Calculated properties

With DFT-r2SCAN, we obtain for WC-type ZrSe a computed VBM–CBM gap of 0.00 eV.
With DFT-r2SCAN, we obtain for HgAlP3O9 in #188 a calculated density of 4.17 g cm⁻³, a formation energy ΔEcp relative to the most competing phases of 93 meV atom⁻¹ and an atomization energy per atom of 5.12 eV/atom.